Calculations on Si on Ga's site next to a vacancy of Ga in wurtzite GaN (space group P63mc) (charge -1, spin 1/2, about C1 symmetry, nucleus: Ga with 4 N at 1.94 to 1.96 Å, 4.74 Å from the atom with the most spin) with PBEsol on HSE06 geometries (remark: the isotropic part lacks core polarization) yield an A_iso(⁶⁹Ga) of 10.1 MHz and a dipolar hyperfine coupling T(⁶⁹Ga) (A∥ = A_iso + 2T) of 2.00 MHz. With DD-PBE0 on HSE06 geometries, we obtain for a defect pair of a N atom occupying an O lattice site and an Al atom occupying a Zn lattice site (N_{O}–Al_{Zn}) in InGaZnO4 (space group P2/m, #10) (Ga and Zn ordered in rows, charge +1, spin 1/2, on the O site with 2 Ga and 2 Zn at a mean 2.03 Å, about Cs symmetry, nucleus: Ga with 4 O at 1.87 to 2.17 Å and 1 N at 1.96 Å, 1.96 Å from the atom with the most spin, mean of 2 alike) (remark: the isotropic part lacks core polarization) an A_iso(⁶⁹Ga) of -109 MHz and a dipolar hyperfine coupling T(⁶⁹Ga) (A∥ = A_iso + 2T) of -1.52 MHz.